DFT results

At the SOGGA level, orthorhombic AlIn$_2$Sb$_3$ (space group Imm2) (remark: doubtful: it includes the strain energy of another functional's geometry) shows an InSb–AlSb mixing energy (Cmcm endmembers as reference) of 20.50 meV per atom.